EV93 gives monoclinic AuAgBr5 (#12) (ε_biax = +0.8% in the (100) plane) a density of states within about 0.2 eV of the Fermi energy of 0.350 states/eV per atom.
optB88-vdW gives NbZn2Sn (P4/mmm) a density of states within about 0.2 eV of the Fermi energy of 0.645 states/eV per atom and a mean Fermi speed of 4.643 10⁵ m/s.